compound; system; method; remark; quadrupole coupling C_Q of ¹⁷O [MHz]
a-InGaZnO₄ at a low density of 4.75 g/cm³; "O atom (bonded to 2 In and 2 Zn; 2.89 Å from the defect) at interstitial H (charge +1; as a hydroxyl; nearest metals In at 2.6 Å, In at 2.7 Å, Zn at 3.0 Å, Zn at 3.6 Å and Zn at 3.8 Å)"; HSE06 on r2SCAN geometries; "such values missed their lab check; a learned potential made the glass"; 2.68